DFT results

Calculations on the reaction Si2H5* + H* → SiH2* + SiH4(g) (elimination from an adsorbed fragment; the group's SiH3 leaves with the other site's H) at two neighbouring rebonded atoms at a step's foot (Si-Si2H5 and Si-H) on otherwise hydrogen-terminated Si(001) 2x1 surface with rebonded SB-type steps (lateral cell area of 4.73 nm²) with r2SCAN+rVV10 yield a zero-point energy correction to the activation energy of -0.03 eV and a change in the reaction energy on including ZPE, with the products fully separated of -0.04 eV.